DFT results

## ordered Bi₂Te₁.₅Se₁.₅, freestanding sheet, +1.5% biaxial strain in its plane
r2SCAN+D3(BJ) results
IP: 6.0 eV

## IPPt, freestanding sheet, +1% biaxial strain in its plane
GGA-PBEsol results
remark: doubtful
IP: 4.4 eV

## tungsten diselenide, freestanding sheet, on the lattice of WS2
HSE06 hybrid DFT results
IP: 5.4 eV

## GeSb2Te4, sheet
LAK results
remark: doubtful
IP: 4.7 eV

## indium monotelluride, freestanding sheet
GGA-PBEsol results
IP: 5.5 eV

## HfS₂Se₂Zr, freestanding sheet
r2SCAN meta-GGA results
IP: 6.1 eV

## MgO₃Sn₂, freestanding sheet, +4% uniaxial strain along a shortest lattice vector, other dimensions held
r2SCAN meta-GGA results
IP: 5.1 eV

## germanium selenide, freestanding sheet, +3% biaxial strain in its plane
GGA-PBEsol results
IP: 4.7 eV

## silver bromide, freestanding sheet
revTPSS results
IP: 6.4 eV

## molybdenum disulfide, freestanding sheet, +1% biaxial strain in its plane
GGA-PBE results
IP: 5.8 eV

## SSeSn, freestanding sheet
SCAN results
remark: doubtful
IP: 6.4 eV

## AlFeP₂S₆, freestanding sheet, +2.4% uniaxial strain along a shortest lattice vector, other dimensions held
GGA-PBEsol results
IP: 4.5 eV